First-principles data

Formula	Symmetry	Case	Theory	Remark	Formation energy [eV]
VMo₂NbS₈	Cm	neutral vacant S site (site 8 of 8), 24-atom supercell, referenced to the pure elements	GGA-PBEsol	doubtful: it includes the strain energy of another functional's geometry	2.47
Ca2RhZn3	R-3m	neutral Rh vacancy, 24-atom cell, from the pure elements	PET-OMAD-S (machine-learned potential)	-	2.03
Ti₆TaAlC₄	P6̄m2	neutral Ti on the Ta site, 48-atom supercell, referenced to the pure elements	OFR2	doubtful: it includes the strain energy of another functional's geometry	-0.13
Hg2Zn6S5Se3	R3m	neutral S vacancy (site 1 of 5), 48-atom cell, from the pure elements	r²SCAN	-	1.04
Y₃CuAl₃	P1̄	neutral vacant Cu site, 28-atom supercell, referenced to the pure elements	BEEF-vdW	doubtful: it includes the strain energy of another functional's geometry	1.81
Sc₂FePt	Fm3̄m	neutral vacant Fe site, 32-atom supercell, referenced to the pure elements	MACE-MPA-0 (machine-learned potential)	-	-0.14
MgCdO2	Pmmn	neutral O vacancy (next to 2 Cd and 4 Mg), 32-atom cell, from the pure elements	optB86b-vdW	doubtful: it includes the strain energy of another functional's geometry	4.58
V₃GaC₂	P6₃/mmc	neutral vacant Ga site, 48-atom supercell, referenced to the pure elements	GGA-PBEsol	-	2.52
Cu₂In₂SiS₆	Cc	neutral In on the Si site, 44-atom supercell, referenced to the pure elements	r²SCAN+rVV10	-	2.15
Ag8Al3	C2/m	neutral Ag vacancy (site 2 of 4), 33-atom cell, Al-rich	GGA-PBEsol	-	0.74
In₄Ga₃As₂Sb₅	P1	neutral vacant As site (next to 4 Ga and 2 In), 28-atom supercell, referenced to the pure elements	GAM	doubtful: it includes the strain energy of another functional's geometry	-0.20
Mg₄RhNi	P4/mmm	neutral vacant Ni site, 24-atom supercell, referenced to the pure elements	r²SCAN	-	0.77
wurtz-stannite AgCd₂GaSe₄	Pmn2₁	neutral vacant Ag site, 32-atom supercell, referenced to the pure elements	HSE06	doubtful: it includes the strain energy of another functional's geometry	1.79
InAlPAs	I2₁2₁2₁	neutral vacant P site, 32-atom supercell, referenced to the pure elements	vdW-DF2	doubtful: it includes the strain energy of another functional's geometry	2.46
Cs₂NaLi₃As₂	Pm	neutral vacant Li site (next to 3 As, 1 Li and 2 Na), 32-atom supercell, referenced to the pure elements	LDA	doubtful: it includes the strain energy of another functional's geometry	1.19
In₅AlAs₄Sb₂	P1	neutral As on the In site (site 1 of 5), 24-atom supercell, referenced to the pure elements	r²SCAN+SOC	doubtful: it includes the strain energy of another functional's geometry	1.93